Calculations on the oxygen vacancy in ilmenite-type NbLiO₃ [No. 148] (defect formation energy minimized over growth conditions) with r2SCAN with HSE06 band edges (remark: further charges may be stable) yield a defect formation energy at mid-gap of -0.36 eV. With r2SCAN meta-GGA, we obtain for Y6Ru5Au [Immm] a principal component of the electric field gradient at the gold site of 5.92 ×10²¹ V/m², a gold electric field gradient (EFG) asymmetry parameter of 0.02, a magnitude of e²qQ/h at the Au site of 78.4 MHz and an Au NQR frequency ν_NQR (highest line) of 39.2 MHz. Calculations on Heusler SnVNi₂ with r2SCAN0 yield a formation enthalpy of -0.27 eV per atom. Calculations on oxygen on the fluorine site in NaYPO₄F [No. 12] (defect formation energy minimized over growth conditions) with r2SCAN with HSE06 band edges (remark: further charges may be stable) yield a defect formation energy at mid-gap of 0.40 eV. With r2SCAN with hybrid band edges, we obtain for SiO₁.₂₂N₀.₅₂/1L MoS₂ (remark: a learned potential made the glass; this method failed its lab check) a conduction band offset (SiO1.22N0.52 minus MoS2) of 3.136 eV and a valence band offset (barrier for holes from MoS2 into SiO1.22N0.52) of 1.351 eV. Calculations on electron transport in Sn₂As₂Te₅ [No. 164] with r2SCAN with spin–orbit coupling (remark: The undoped crystal's own electrons and holes change the coefficient by 10 μV/K or more up to 10¹⁹ per cm³ at 300 K, up to 10²⁰ at 600 K and up to 10²⁰ at 900 K, and the second set's often at heavier doping and lower temperature too. Those values, of which some even have their sign reversed, hang on the gap, and on giving electrons and holes the same relaxation time. r2SCAN usually makes a gap too narrow) yield a Seebeck coefficient at room temperature and a carrier concentration of 1e+21 cm⁻³ of -55 μV/K. Calculations on Ba₅Sb₃ [No. 193] with r2SCAN+rVV10 yield an E_hull of 0.0 meV/atom, an E_coh per atom of 3.70 eV per atom and an energy of formation including the spin-orbit interaction of -1.266 eV per atom. With r2SCAN+U, we obtain for mikasaite (Fe₂S₃O₁₂) (at a temperature of 300 K) a 90% quantile of the κL-weighted phonon frequency distribution of 231 1/cm.